rev-vdW-DF2 predicts that Li4UO5 [I4/m] (+0.75% biaxial strain in the (001) plane) has an energy relative to the unstrained cell of 0.353 meV/atom and a mean in-plane stress, positive in tension of 1.143 GPa.

SevenNet-0 (machine-learned potential) gives CrFe4Rh intermetallic [F-43m] (+2.25% biaxial strain in the (001) plane, other dimensions held) an energy relative to the unstrained cell of 11.58 meV/atom and a mean in-plane stress, positive in tension of 6.851 GPa.

SOGGA gives In2Al5As4Sb3 [R3m] (+1.5% uniaxial strain along [0001], other dimensions held) an energy relative to the unstrained cell of 2.070 meV/atom and a uniaxial stress, positive in tension of 1.660 GPa.

GGA-PBEsol predicts that K6AsBi [P-6m2] (+1% biaxial strain in the (10-10) plane, other dimensions held) has an energy relative to the unstrained cell of 0.677 meV/atom and a mean in-plane stress, positive in tension of 0.279 GPa.

PET-OMAD-S (machine-learned potential) predicts that WPt4 [I4/m] (+1.2% biaxial strain in the (110) plane) has an energy relative to the unstrained cell of 4.810 meV/atom and a mean in-plane stress, positive in tension of 4.269 GPa.

GGA-PBEsol gives MgMoN2 [P63/mmc] (+3% biaxial strain in the (0001) plane) an energy relative to the unstrained cell of 34.90 meV/atom and a mean in-plane stress, positive in tension of 18.66 GPa.

CHGNet 0.3.0+D3(BJ) (machine-learned potential) gives the aluminum telluride Al2Te3 [I41md] (+1.2% uniaxial strain along [110]) an energy relative to the unstrained cell of 0.018 meV/atom and a uniaxial stress, positive in tension of 0.052 GPa.

r²SCAN gives chalcopyrite ZnGeP2 [I-42d] (+3% uniaxial strain along [110]) an energy relative to the unstrained cell of 7.307 meV/atom and a uniaxial stress, positive in tension of 3.882 GPa.

r²SCAN gives ordered PbSnSe0.5S1.5 [Cmmm] (-0.5% uniaxial strain along [001]) an energy relative to the unstrained cell of 0.132 meV/atom and a uniaxial stress, positive in tension of -0.322 GPa.

SevenNet-l3i5 (machine-learned potential) gives ordered MgGa0.5Al1.5O4 [R3m] (+2.4% biaxial strain in the (10-10) plane, other dimensions held) an energy relative to the unstrained cell of 14.34 meV/atom and a mean in-plane stress, positive in tension of 9.140 GPa.

GGA-PBEsol predicts that Ti4Co2AgIn4 intermetallic [P2/m] (+2.4% biaxial strain in the (001) plane, other dimensions held) has an energy relative to the unstrained cell of 13.52 meV/atom and a mean in-plane stress, positive in tension of 5.074 GPa.

N12 predicts that BaMgAgGa [R3m] (+3.6% uniaxial strain along [0001]) (remark: doubtful) has an energy relative to the unstrained cell of 4.465 meV/atom.